Simulation summary

compound & symmetry & case & method & remark & highest phonon wavenumber at q = 0 (without LO–TO splitting) [cm⁻¹] \\
\hline
AlH$_4$Tl & P4/mmm, No. 123 & - & SevenNet-l3i5 (machine-learned potential) & without LO-TO splitting & 1431 \\
Ba2ZrSnO6 & P4/mmm & -1.5% biaxial strain in the (100) plane & GGA-PBEsol & without LO-TO splitting & 757 \\
Al$_3$As$_2$P & P3m1, No. 156 & - & RPBE & without LO-TO splitting & 413 \\
Pb2TeS & P-4m2 & - & PET-OMat-S (machine-learned potential) & without LO-TO splitting & 180 \\